First-principles data

Task: estimate the r2SCAN result for the (101) surface of CaPtGa in Pnma (ending in Ca2Pt over Ga).
Answer: surface energy γ 0.8 J m⁻²

Task: estimate the r2SCAN result for a hexagonal EuZnSi(10-12) slab in P6_3/mmc (ZnSi-terminated, with 2 Eu beneath).
Answer: surface energy γ 1.0 J m⁻²

Q: What does r2SCAN give for a trigonal LaYCu2Si2(10-10) slab in P-3m1 (CuSi-terminated, with LaY beneath)?
A: The surface energy γ is 1.7 J m⁻².

Task: estimate the r2SCAN result for a monoclinic DyMoO4Cl(001) slab in C2/m (Cl-terminated, with Dy, 2 O, O and Mo beneath).
Answer: surface energy γ 0.5 J m⁻²